Simulation summary

At the HSE06 hybrid DFT level, a lithium substitutional on gallium (LiGa) in monoclinic Ga<sub>2</sub>O<sub>3</sub> shows a net spin moment (charge 0) of 2 μB, a net spin moment (charge -1) of 1 μB and a net spin moment (charge -2) of 0 μB.
According to r2SCAN with HSE06 band edges, Sb on Ge's site in BaGeTeO6 (P312) (remark: further charges may be stable) has a unpaired electrons (charge +1) of 0.00 and a unpaired electrons (charge 0) of 1.